[GGA-PBEsol] SiSe2 in P3221: elastic stiffness constant C13 = 9.34 GPa, elastic stiffness constant C33 = 96.84 GPa, elastic stiffness constant C44 = 19.34 GPa, Hill-averaged Poisson ratio = 0.323, polycrystalline longitudinal sound velocity = 3.212 km s⁻¹, isotropic aggregate V_S = 1.644 km s⁻¹